We ran DFT-HSE06 on BaSr2Pb2Nb4O15 [P3m1] and found that its theoretical band gap is 4.20 eV. We ran HISS on a (10-10)-oriented film of CaAg₂In (about 8 Å thick, orientation given in the ordered crystal's axes, with cadmium in place of the outermost silver) and found that its theoretical band gap is 0.00 eV. When a (110) slab of Bi₄S₃Se₃ [Pmc2₁] (7.8 Å thick) is calculated with HSEsol, the theoretical band gap is 1.70 eV. When a (101) slab of Y₂Au₂Bi [P4/mbm] (10.3 Å thick) is calculated with DFT-HSE06, the theoretical band gap is 0.00 eV.